DFT results

Mg substituting for Ga near the a-Al₂O₃/a-InGaZnO₄ interface, layer: amorphous InGaZnO₄, distance from interface 2: 0.2 Å, bonded atoms: 5 O / HSE (remark: one site in one model; a metastable level; this method missed its lab check; includes rebonding) / E − EV of amorphous InGaZnO₄ for the vertical 0 → -1 transition: 3.32 eV / Franck-Condon shift in the final state of the 0 → -1 charge transition: 1.71 eV / configuration coordinate displacement ΔQ for the 0/-1 transition: 7.8 amu^½ Å